## SrCaTi2O6 (I-42m), (100) slab, 5.4 Å film
DFT (r2SCAN) results
ionization energy: 5.8 eV

## HfZr2N (Immm)
DFT (PBEsol) results
lowest optical phonon at the zone centre (negative if imaginary): 129.4 cm⁻¹

## Rb8Pt2AsP3 (Cm)
MACE-MPA-0 (machine-learned potential) results
shear modulus (Hill average): 4.59 GPa
Young's modulus (Hill average): 12.50 GPa
highest zone-centre vibration of the computed cell: 360.9 cm⁻¹
energy of mixing from Rb4PtAs2 and Rb4PtP2 in the R-3m structure: -0.692 meV/atom
Poisson's ratio (Hill average): 0.362
longitudinal speed of sound in a polycrystal: 2.392 km/s

## Li4SrBi2 (R-3m)
PET-MAD-S 1.6 (machine-learned potential) results
shear modulus (Hill average): 21.14 GPa
Young's modulus (Hill average): 50.51 GPa
elastic constant C11: 66.12 GPa
elastic constant C12: 10.95 GPa
elastic constant C13: 9.65 GPa
elastic constant C33: 55.99 GPa

## InGa2AsSb2 (Cm), (010) slab, 6.5 Å film
hybrid DFT (HSE06) results
electron affinity: 4.3 eV

## Cu7In6 (R-3m), Hg substituting for In (16-fold site), 1 in 24
PET-OMAD-S (machine-learned potential) results
substitution energy: 0.0 eV

## Hf3W3C4Si2 (P3m1), Nb substituting for Hf (site 2 of 3), 11.1% Nb
DFT (PBEsol) results
density of states within about 0.4 eV of the Fermi level: 0.431 states/eV per atom

## VW2Cr3 (P4/mmm), (110) slab, 8.4 Å film
hybrid DFT (HSE06) results
work function: 4.9 eV